Computed values

1. α-SnSe in Pnma, +0.5% uniaxial strain along [100]: rev-vdW-DF2 longest distance from Se to its first shell of neighbours 2.838 Å, mean transverse strain -0.078 %
2. Zn5SSe3Te in Imm2: GGA-PBEsol longest distance from Se to its first shell of neighbours 2.449 Å
3. In3Sb3SeTe8 in Cm, under biaxial strain of -0.8% in the (001) plane: PBE+D3(BJ) longest distance from Se to its first shell of neighbours 2.745 Å, strain normal to the (001) plane 1.056 %
4. BiSbSeTe2 in Cm, under biaxial strain of -1% in the (001) plane: PBE+D3(BJ) longest distance from Se to its first shell of neighbours 2.891 Å, strain normal to the (001) plane 0.947 %